DFT results

Task: estimate the r2SCAN+rVV10 result for LaZnSn (P63/mmc).
Answer: ρ 6.90 g/cc, ΔE vs. competing phases -87 meV atom⁻¹, cohesive energy Ec 3.91 eV/atom and density of states at the Fermi level 0.15 per eV per atom

Q: What does r2SCAN meta-GGA give for WTcIr2 (Pmm2)?
A: The heat of formation is -0.4 eV/atom.

Task: estimate the HSE06, on the structure from r2SCAN result for AgBi(CO3)2 (R-3).
Answer: high-frequency dielectric constant (HSE06) 3.53

Task: estimate the r2SCAN meta-GGA result for Sn5Sb4Te3 (P3m1) (wavelength: 633, thickness: 10).
Answer: b* -1, chroma 2, flat-surface absorptance averaged over the solar spectrum 23 %, visible light transmittance of a film 10 nm thick 12 %, width of the hyperbolic energy window 0.00 eV and 633 nm reflectivity contrast between light polarizations 1 points

Q: What does DFT (PBEsol) give for BaNiCuP2 (I-4m2) (wavelength: 633, thickness: 10)?
A: The b* is 8, the chroma is 9, the flat-surface absorptance averaged over the solar spectrum is 47 %, the visible light transmittance of a film 10 nm thick is 51 %, the width of the hyperbolic energy window is 0.00 eV and the 633 nm reflectivity contrast between light polarizations is 10 points.

Q: What does r2SCAN meta-GGA give for YNiSn (P-62m)?
A: The heat of formation is -0.7 eV/atom.

Task: estimate the r2SCAN meta-GGA result for SrMg2Bi2 (P-3m1).
Answer: net magnetic moment μ 0.0 μB per atom

Task: estimate the optB88-vdW result for Sr3AsP (R-3).
Answer: ρ 3.44 g/cc

Q: What does r2SCAN+rVV10 give for RbAlAs2 (Fmmm)?
A: The computed band-gap energy is 0.1 eV.

Task: estimate the r2SCAN+rVV10 result for HgCrO4 (I41/amd).
Answer: net magnetic moment μ 0.0 μB per atom

Q: What does r2SCAN+rVV10 give for Ga2Sb2Te5 (P3m1)?
A: The heat of formation is -0.2 eV/atom.

When SbF3 (orthorhombic, Ama2) is measured, the density is 4.38 g/cm³ (298 K).
Q: What does r2SCAN+D3 give for SbF3 (Imm2)?
A: The ρ is 4.70 g/cc.

Task: estimate the r2SCAN, of the electrons alone, at long wavelengths result for NdOBr (P4/nmm).
Answer: refr. index 2.099 and refractive index anisotropy (Δn) 0.072

Q: What does r2SCAN meta-GGA give for LiPHF5 (P1)?
A: The heat of formation is -2.5 eV/atom.

Task: estimate the r2SCAN+rVV10 result for Ag2GeS3 (Cmc21) (remark: without LO-TO splitting).
Answer: highest optical phonon frequency at Γ 422 1/cm

Q: What does r2SCAN meta-GGA give for Li2Ti2ON2 (R-3m)?
A: The heat of formation is -1.6 eV/atom.